First-principles data

According to DFT-PBEsol, Tl incorporated on the In sublattice (Tl_In) (site 3 of 3) in Sr₂AuIn₃ [No. 8] (1 of 12 replaced) has a substitution energy of 0.24 eV.

At the DFT-HSE06 level, Y₆BiAs₂S₃ [No. 2] shows a N(E) within ~0.4 eV of EF of 0.290 states/eV per atom.

At the MS1 level, the (101̄0) KScSe₂ surface [No. 164] (slab thickness = 13.6 Å) shows an EA of 2.93 eV.

According to PET-MAD-S 1.6+D3(BJ) (machine-learned potential), ordered WSTe₀.₇₅Se₀.₂₅ [No. 8] has a Hill shear modulus of 33.02 GPa, an aggregate Young's modulus Y (VRH) of 82.53 GPa, a max. Γ phonon freq. (computed cell) of 412.0 cm^-1, a formation energy referenced to the P6̄m2 phases of WSSe and WSTe of 2.409 meV per atom and a Poisson's ratio νH in the Hill approximation of 0.250.

According to r2SCAN+SOC, In incorporated on the Pb sublattice (In_Pb) in Sc₂Pd₂Pb [No. 127] (1 of 6 replaced) has a N(E) within ~0.4 eV of EF of 0.529 states/eV per atom.

At the DFT-PBEsol level, Sc2CoAl4Ge2 [I4/mmm] shows a volume per atom of 16.6 Å³ per atom.

At the DFT-HSE06 level, BeZnSi₂As₄ [No. 82] shows a computed band gap of 1.79 eV.

According to r2SCAN+D3(BJ), MgCuPI [No. 25] has a N(E) within ~0.4 eV of EF of 0.459 states/eV per atom.

According to DFT-HSE06, a (110) slab of Ba₂Zn (thickness ≈ 12 Å, Hf substituted for the outermost Ba) has a WF of 3.51 eV.

At the DFT-HSE06 level, the (100) TaRh surface [No. 51] (slab thickness = 6.8 Å) shows a WF of 4.71 eV.

At the DFT-r2SCAN level, the (110) MgZr₃Pt₂PdAl₂ surface [No. 38] (slab thickness = 3.5 Å) shows an E_surf of 1.78 J/m^2.

At the DFT-PBEsol level, a neutral missing Ti atom (v_Ti) (14-fold site) in Ti₃GeN [No. 63] (30-atom supercell, referenced to the pure elements) shows a defect formation energy of 3.40 eV.

According to DFT-PBEsol, the (010) Yb₂OS₂ surface [No. 14] (slab thickness = 6.7 Å) (remark: 4f levels left out) has a computed band gap of 2.22 eV.

According to optPBE-vdW, a neutral Pt vacancy in Pt2Au13 [P-1] (30-atom cell, Au-rich) (remark: doubtful: it includes the strain energy of another functional's geometry) has a defect formation energy of 0.41 eV.

According to DFT-HSE06, Fe incorporated on the Cu sublattice (Fe_Cu) in SrCuIn₃ [No. 107] (1 of 5 replaced) has a N(E) within ~0.4 eV of EF of 0.346 states/eV per atom, a degree of spin polarisation around EF of 0.52 % and a largest local spin magnetic moment μ_spin of 3.154 Bohr magnetons.

According to TM, the (100) Y₃Sc₂InN₆ surface [No. 12] (slab thickness = 5.0 Å) has a WF of 3.07 eV.

According to DFT-HSE06, ordered NaCdAs₀.₂₅P₀.₇₅ [No. 215] has a directionally averaged hole effective mass (harmonic mean) of 0.141 m₀ and a formation energy referenced to the F4̄3m phases of NaCdAs and NaCdP of 2.323 meV per atom.

At the DFT-HSE06 level, the (110) ordered GaP₀.₅Sb₀.₅ surface [No. 122] (slab thickness = 4.1 Å) shows a computed minimum direct energy gap of 2.276 eV.

At the BLYP level, a (110) film of ZrTiO4 (about 7 Å thick ({100} on the underlying tetragonal axes)) shows a computed minimum direct energy gap of 2.640 eV.

At the PET-OMAD-S (machine-learned potential) level, Au₂In₃ [No. 194] shows a volume per atom of 22.8 Å³ per atom.

At the DFT-r2SCAN level, Ga₂AlAs₃ [No. 4] shows an a-axis lattice constant of 5.673 Å, a cell parameter along the b axis of 5.665 Å and a c-axis lattice parameter of 8.970 Å.

At the MS-B86bl level, a neutral missing Sb atom (v_Sb) in ordered GaP₀.₂₅As₀.₅Sb₀.₂₅ [No. 115] (32-atom supercell) shows a computed ε(lowest unoccupied) − ε(highest occupied) of 0.000 eV.

According to DFT-HSE06, the (100) Mn₂Pt₅Zn surface [No. 55] (slab thickness = 8.1 Å) has a computed band gap of 0.00 eV.

According to MACE-MPA-0 (machine-learned potential), Ti₃Pt₂NiGe₃ [No. 44] has a volume per atom of 17.2 Å³ per atom.